First-principles data

We ran DD-PBE0 on HSE06 geometries on the Ca–C complex (Ca(Hf)–C(O)) in m-HfO2 (charge 0, spin 1, on the O site with 3 Hf at a mean 2.08 Å, about C1 symmetry, nucleus: O with 3 Hf at 2.02 to 2.10 Å, 2.67 Å from the atom with the most spin) (remark: the sign means little, as η is near 1) and found that its quadrupole coupling eQVzz/h of ¹⁷O is -0.80 MHz.

We ran r²SCAN on HSE06 geometries on Ta on Al's site in alpha-Al2O3 (space group R-3c) (charge 0, spin 1, about C3 symmetry, nucleus: O with 3 Al at 1.84 to 2.01 Å and 1 Ta at 2.11 Å, 2.11 Å from the atom with the most spin, mean of 3 alike) and found that its quadrupole coupling eQVzz/h of ¹⁷O is 2.51 MHz and its net spin on the atom (in its Voronoi cell) is 0.055 electrons.